Calculated properties

When Lu3Al5O12 (Ia-3d, #230) is calculated with AM05 (remark: doubtful: it includes the strain energy of another functional's geometry), the ΔH_f is -3.25 eV per atom.
When W2CoRh (P1, #1) is calculated with MACE-MPA-0 (machine-learned potential), the V/N is 14.0 Å³ per atom.
We ran r2SCAN+SOC on the (10-10) surface of LuIrSn (P-62m) (6.4 Å film) (remark: doubtful: it includes the strain energy of another functional's geometry) and found that its surface energy σ is 1.59 J/m^2.
When an In_Hg center in Ag2HgGeS3Se (Cm, #8) (site fraction 1/4) is calculated with PBEsol+D3, the calculated E_gap (HOMO-LUMO) is 0.000 eV.